rev-vdW-DF2 with HSE06 band edges run on Zn4SeS3 (No. 215), interstitial nickel atom, an ordered alloy, with the pure elements as reservoirs (remark: a lower state may be missing; not checked against measurements) finished: formation energy with the Fermi level at midgap = 1.94 eV, most stable charge state with the Fermi level at midgap = 0.00 e
rev-vdW-DF2 run on SiH4* → SiH3* + H* on the Si-terminated TaSi2(10-12) surface with 7.9 CH3O/nm² preadsorbed, 1.53 nm² cell (remark: this method missed its lab check on clean surfaces' barriers; the layer has a lower arrangement that the search missed; the surface itself rearranges; counts from the reactant's rearranged layer; the top may be too high, as its layer is in a higher form than the reactant's; the search may have missed a lower arrangement of the layer; may include a further rebuilding of the surface; any barrier to entering the layer is left out) finished: transition-state level on the energy profile, with the gas-phase reactant as zero = 0.06 eV
r2SCAN+rVV10 run on (101) surface of α-cristobalite SiO2 with 4.9 Q³ silanols/nm², band of the bend of OH bonded to Si (mixed with the Si-O stretch of OH bonded to Si; motion of the slab's own bonds; the lower in wavenumber of 2 such; 3 modes per cell) at the reacting site after the step B-O-H* + HfCl4 → B-O-HfCl3* + HCl (earlier: BCl3 binds at O-H and loses Cl as HCl, then H2O replaces the grafted group's Cl with OH, releasing HCl (twice)), 1.6 nm² cell (remark: such values missed their lab check in r2SCAN+rVV10; the product may have lower forms) finished: intensity-weighted average harmonic wavenumber = 881 cm^-1
HSE06 on r2SCAN geometries run on amorphous Ga-Zn oxide (Ga:Zn = 5:1), Ga atom (bonded to 4 O at 1.82 to 1.87 Å) (the lower in coupling of 2 such), defect-free, quenched sample 5 (remark: such values missed their lab check; a learned potential made the glass) finished: ⁷¹Ga C_Q = 10.9 MHz
ωB97X-D3(BJ) run on product complex for the gas-phase ligand-exchange reaction SnHCl + AlH3 → SnH2 + AlH2Cl, singlet finished: aluminum–chlorine distance for the bond that the reaction forms = 2.11 Å, aluminum-chlorine bond order from Mayer analysis for the bond that the reaction forms = 1.15
PBEsol on r2SCAN+rVV10 geometries run on Ca-alloyed rock-salt BaO containing 4 Ca in place of Ba per 16 formula units, one quasi-random cell, stress-free, space group P1, pseudocubic axes a ≤ b ≤ c (remark: not checked against measurements) finished: ⟨Z*_aa⟩ of Ba = 2.75 e, mean Ba BEC along b = 2.74 e, average c-axis Born charge of barium = 2.77 e, ⟨Z*_aa⟩ of Ca = 2.39 e, mean Ca BEC along b = 2.33 e, average c-axis Born charge of calcium = 2.28 e
HSE06+D3(BJ) run on tungsten on the hafnium site near the a-HfO2/1L-WS2 interface, 2.2 Å into the amorphous HfO2 from interface 1, at a site bonded to 7 O (remark: one site in one model; not converged with the cell's size; its depth differs with its charge; this method missed its lab check) finished: ε_vert(+1 → +2) − E_VBM(monolayer WS2) = 0.65 eV, reorganisation energy released in charge state +2 after vertical charge transition from +1 = 1.11 eV, mass-weighted displacement ΔQ between charge states +2 and +1 = 3.2 amu^½ Å
r²SCAN run on amorphous phase of In-Ga-Zn-O with 4:1:1 cation stoichiometry, In atom (bonded to 5 O; 3.90 Å from the defect) at an O vacancy holding two H (charge +2; as one H on metal and a hydroxyl; the missing O was bonded to 3 In and 1 Zn; nearest metals In at 2.1 Å, In at 2.3 Å, Zn at 2.3 Å, In at 2.6 Å and Ga at 3.3 Å) (remark: such values missed their lab check, which had only other elements; a learned potential made the glass) finished: C_Q(¹¹⁵In) = -180 MHz, quadrupolar asymmetry parameter η_Q = 0.84
HSE06-D3(BJ)//r2SCAN+rVV10 run on clean GaP(110) surface, etch step (*P)2(*PCl)GaCl → the surface without it + GaCl(g) (GaCl leaving; once the site has reacted with 1 Cl2), 1.25 nm² cell (remark: not checked against measurements; it's only for a move to another site; the saddle may be that of another motion) finished: reaction barrier = 3.29 eV, reverse reaction barrier with the products still adsorbed = 1.30 eV, highest overall barrier between any state and a later state, with the desorption step counted = 3.36 eV
RPBE//rev-vdW-DF2 run on decomposition of Si3H8* to SiH3SiH2SiH2* + H* over Co/Si-terminated CoSi(100) in the presence of coadsorbed CO (3.4 nm⁻²), 1.17 nm² cell (remark: not checked against measurements; it may split as it lands; an adsorbate has partly split) finished: energy change of the surface reaction, each species adsorbed on its own = -0.58 eV
r²SCAN run on C at the coincidence interface of Cu(111) with Mo(110), most stable site, one solute atom per 1.11 nm², matched at 10:8 surface cells, rotated by 5.3°, Mo strained by 0.3% and -1.7% (remark: an idealized interface, with no sites tried inside the Mo) finished: r_min(C–Cu) measured from the solute = 1.93 Å, r_min(C–Mo) measured from the solute = 2.06 Å, net atomic charge of the C solute (Bader) = -1.31 e, Voronoi volume of the C solute = 8.3 Å^3
RPBE run on F diffusion along the coincidence interface of Rh(111) with N-terminated wurtzite AlN(000-1), matched at 4:3 surface cells, rotated by 30°, AlN strained by -0.1% and -0.1% (remark: the same calculation in r2SCAN missed its lab check; an idealized interface) finished: segregation energy from the energetically most favorable site in bulk rhodium (negative if exothermic) = -2.03 eV
r²SCAN run on amorphous indium-zinc oxide (1:5 In:Zn), O atom (bonded to 4 Zn; 3.84 Å from the defect) at an O vacancy holding one H (charge +1; as H on metal; the missing O was bonded to 2 In and 2 Zn; nearest metals Zn at 2.0 Å, In at 2.2 Å, Zn at 2.3 Å, In at 2.4 Å and In at 2.8 Å) (remark: such values missed their lab check; a learned potential made the glass) finished: ¹⁷O quadrupolar coupling constant C_Q = 2.14 MHz, quadrupolar asymmetry parameter η_Q = 0.83
TASK on r2SCAN geometries run on Zn2SnO4 (P4122) with W on 6.25% of the Zn sites (1.5×10²¹ cm⁻³), periodic array of neutral dopants, site beside 6 O, at the undoped r2SCAN lattice, site symmetry 2, no spin-orbit coupling (remark: not checked against measurements; one dopant per cell can't show mixed charge states) finished: free-electron-to-donor ratio n/N_D = 1
RPBE//rev-vdW-DF2 run on the reaction Al(C2H5)F2* → Al(C2H5)F* + F* on Al-terminated Ni2Al3(10-11) (remark: this method puts whole depositions too far uphill) finished: energy change of the surface reaction, each species adsorbed on its own = 0.34 eV
rev-vdW-DF2 run on reaction SiHCl3* → SiCl3* + H* on Si-terminated CoSi2(111) precovered with 2.7 Me-amd per nm², 1.49 nm² cell, Me-amd: N,N'-dimethylacetamidinate (remark: this method missed its lab check on clean surfaces' barriers; the layer has a lower arrangement that the search missed; the barrier may be too low, as DFT didn't follow the whole path) finished: forward activation barrier from the adsorbed reactant = 0.42 eV, transition-state level on the energy profile, with the gas-phase reactant as zero = 0.00 eV
binary-encounter-Bethe (BEB) theory on Hartree-Fock orbitals with an ωB97M-V threshold run on gaseous BBr, name: boron monobromide (remark: this method missed its lab check) finished: peak electron-impact TICS = 5.91 Å²
r2SCAN+rVV10//rev-vdW-DF2 run on reaction Rh(cod)(Cp)* → Rh(cyclo[CCHCHCHCH])(cod)* + H* on Rh(211) precovered with 7.9 O per nm², 1.78 nm² cell, cod: 1,5-cyclooctadiene (remark: the same calculation in rev-vdW-DF2 missed its lab check on clean surfaces' barriers; the surface itself rearranges; the layer rearranges into a higher form than its reference, and a lower one may exist; an adsorbate's ring lies on the surface, and has nearly left its metal; the slab's lower magnetic state isn't used) finished: forward activation barrier from the adsorbed reactant = 1.12 eV
HSE06 run on HZO (HfZrO4) (No. 7), aluminum at the hafnium position complexed with an interstitial hydrogen atom, polar orthorhombic phase, Hf and Zr in alternate (001) planes, charge -1, spin 1/2, about C1 symmetry, nucleus: Al with 6 O at 1.88 to 2.04 Å, part of the defect, 3.96 Å from the atom with the most spin (remark: this charge is never the stable one; the isotropic part lacks core polarization) finished: ²⁷Al isotropic hyperfine coupling constant = 0.23 MHz, b(²⁷Al) = (A_∥ − A_iso)/2 = 0.19 MHz
GGA-PBEsol run on Sc-substituted polar orthorhombic Hf0.5Zr0.5O2 with Sc on 12.5% of cation sites and 3.12% of the O sites vacant to compensate it, (111) film at -2% biaxial strain, one quasi-random Hf14Zr14Sc4O62 cell, lowest unconstrained path found for polarization reversal in 32 formula units (remark: not checked against measurements; the polar phase is strongly distorted) finished: energy barrier for polarization reversal = 12.0 meV per formula unit
r²SCAN run on hexagonal gallium nitride, lithium at the gallium position complexed with silicon at the gallium position, charge 0, Cs symmetry, local vibrational mode: the highest of 11, mainly a stretch of N-Si finished: mode kinetic energy fraction on N at 1.73 Å from the defect's Si = 0.71, mode kinetic energy fraction on the defect Si = 0.23, polar angle θ of the displacement relative to c (defect Si) = 6 degrees
RPBE//rev-vdW-DF2 run on CH2CH2I on the (110) surface of molybdenum precovered with 5.3 iodine atoms per nm², 1.12 nm² cell (remark: the same calculation in rev-vdW-DF2 missed its lab check on clean surfaces; the layer rearranges into a higher form than its reference, and a lower one may exist) finished: formation energy referenced to gas-phase CH4, HI and H2 = 2.89 eV
HSE06 on r2SCAN geometries run on amorphous phase of In-Ga-Zn-O with 1:4:1 cation stoichiometry, Ga atom (bonded to 5 O and 1 H; to 5 O without the defect; 1.65 Å from the defect) at interstitial H (charge -1; as H on metal; nearest metals Ga at 1.6 Å, Ga at 1.6 Å, Ga at 2.5 Å, Ga at 3.1 Å and Ga at 3.3 Å) (remark: such values missed their lab check; a learned potential made the glass; usually not the lowest form at this charge; includes a lasting rearrangement of the glass) finished: ⁷¹Ga C_Q = 12.2 MHz
PBE0-D3(BJ)//ωB97X-D3(BJ) run on reactant complex (RC) for the ligand-exchange reaction MoOF4 + Zn(C2H5)2 → MoO(C2H5)F3 + Zn(C2H5)F in the gas phase, singlet (remark: not checked against measurements) finished: 298 K enthalpy referenced to the isolated reactants = -20.8 kJ/mol